First-principles data

HfSi4C3Ge2 in Imm2 by rev-vdW-DF2 -> near-Fermi-level density of states (DOS, window half-width ≈ 0.2 eV) 0.240 states/eV per atom
Ti2SiCrC4 in P3m1, lattice fixed to that of Ti2SiMoC4 by r2SCAN -> near-Fermi-level density of states (DOS, window half-width ≈ 0.2 eV) 0.088 states/eV per atom, spin polarisation in the vicinity of the Fermi level 82.90 %, Voigt–Reuss–Hill shear modulus 71.69 GPa, modulus of elasticity (Hill average) 187.0 GPa, C11 291.6 GPa, C12 107.6 GPa
TaMoPt4 in Pmmm, lattice fixed to that of VMoPt4 by v2-sregTM -> near-Fermi-level density of states (DOS, window half-width ≈ 0.2 eV) 0.547 states/eV per atom
Ni2CuIn5 in Imm2 by WC -> near-Fermi-level density of states (DOS, window half-width ≈ 0.2 eV) 0.465 states/eV per atom
Cr4Al3 in I4/mmm, +1.6% biaxial strain in the (001) plane, other dimensions held by TASK (remark: doubtful) -> near-Fermi-level density of states (DOS, window half-width ≈ 0.2 eV) 0.485 states/eV per atom, spin polarisation in the vicinity of the Fermi level 18.02 %, maximum site-projected spin moment 3.139 μB
NbPt3 in Pmmn, (001) plane strained biaxially by -0.5% by r2SCAN -> near-Fermi-level density of states (DOS, window half-width ≈ 0.2 eV) 0.560 states/eV per atom, E_strain 1.177 meV atom⁻¹, average in-plane stress (tensile positive) -2.298 GPa
Pd2AuCuSn4 in P-3m1 by LDA (VWN) -> near-Fermi-level density of states (DOS, window half-width ≈ 0.2 eV) 0.366 states/eV per atom
D019 MoIr3, under uniaxial strain of +3% in the [1-100] direction by HSE03 -> near-Fermi-level density of states (DOS, window half-width ≈ 0.2 eV) 0.547 states/eV per atom
LiPd2Sb in Fm-3m by sX-LDA -> near-Fermi-level density of states (DOS, window half-width ≈ 0.2 eV) 0.300 states/eV per atom, average v_F 10.68 10⁵ m/s
Cu3Se2 in R32, (0001) biaxial strain, ε_∥ = +3.6%, ε_⊥ = 0 by r2SCAN -> near-Fermi-level density of states (DOS, window half-width ≈ 0.2 eV) 0.836 states/eV per atom, E_strain 19.97 meV atom⁻¹, average in-plane stress (tensile positive) 4.906 GPa
AuAgPd2In2 in P3m1 by TM -> near-Fermi-level density of states (DOS, window half-width ≈ 0.2 eV) 0.385 states/eV per atom
PuGe2 in P6/mmm by HSE06 (remark: not the ground state; doubtful: the cell isn't fully relaxed) -> near-Fermi-level density of states (DOS, window half-width ≈ 0.2 eV) 0.507 states/eV per atom, spin polarisation in the vicinity of the Fermi level 8.91 %, maximum site-projected spin moment 4.929 μB